When a Si dangling bond (O_3≡Si•) near the interface of nitrided SiO2 on Si-strained Si0.75Ge0.25(110) (6.1 Å into the amorphous SiO2 from interface 1, total charge 0, reaction: Si• + HF → Si-F + H) is calculated with LC-ωPBE (remark: one path at one site in one model; the released atom ends up bonded, not free; not checked against measurements), the apparent reaction barrier measured from the isolated neutral dangling bond and gaseous HF is 0.80 eV and the final-state energy relative to the isolated neutral dangling bond and gas-phase HF is -1.82 eV.